{"formula": "Ti2Ta2Pt", "sg": "I4/mmm", "xc": "r²SCAN", "width of the energy range where the principal components of Re ε differ in sign [eV]": 0.00, "mean ε2 over 800–2500 nm (interband only, no Drude term)": 52}